[r2SCAN+D3(BJ)-ATM] monoclinic Nb2IrAl5 (No. 12): density of states N(E) averaged over approximately EF ± 0.2 eV = 0.513 states/eV per atom
[TM] tetragonal Ti4FeAu3 (No. 123), +1.5% equibiaxial strain in (110), other strain components zero: density of states N(E) averaged over approximately EF ± 0.2 eV = 1.148 states/eV per atom